Zn2GeSiN4 (space group No. 4), -2% [100] uniaxial strain by PBE → volume per atom 11 Å^3/atom
titanium monosilicide (TiSi) (space group No. 65) by PBEsol → lowest zone-center optical phonon frequency (negative if imaginary) 150.9 1/cm
dolomite (CaMgC2O6), biaxial ε∥ = -3.6%, (0001) plane by HSE06@PBE → theoretical direct band gap 7.622 eV
SnSi7C8 (space group R3m) by PET-OMAD-S (machine-learned potential) → VRH shear modulus G 152.6 GPa, polycrystalline Young's modulus (Hill) 364.8 GPa, elastic tensor component C11 425.6 GPa, elastic tensor component C12 107.0 GPa, elastic tensor component C13 58.70 GPa, elastic tensor component C33 495.0 GPa
ZnInGaTe4 (space group C2), +1.5% biaxial strain in the (001) plane by r2SCAN (remark: doubtful) → effective mass of electrons 0.14 m0
In3AlP2As2 (space group No. 8), +2% (001) biaxial strain, out-of-plane dimension fixed by vdW-DF-C09 → theoretical band-gap energy 0.4 eV
ScSr2NbO6 (space group No. 123) by MACE-MPA-0 (machine-learned potential) → elastic tensor component C44 66.41 GPa
calcium lanthanum sulphide (CaLa2S4) (space group No. 122), biaxial ε∥ = -1%, (001) plane by PBEsol → hole effective mass (harmonic mean over directions) 0.792 m0, E(ε) − E(0) 2.204 meV per atom, direction-averaged in-plane stress σip (positive for tension) -1.601 GPa
TaNiAl2 (space group No. 139), pressure: 4.5 GPa by PBEsol → volume per atom 14 Å^3/atom
SrCuVF7 (space group No. 5) by PBE+U → net spin moment 0.1 Bohr magnetons per atom
W3PtS2Se6 (space group P3m1), +2.25% shear strain between [1-100] and [0001] by r2SCAN → theoretical band-gap energy 0.0 eV
Zr3SiO8 (space group No. 12) by rigid-ion Morse (force field) → volume per atom 12 Å^3/atom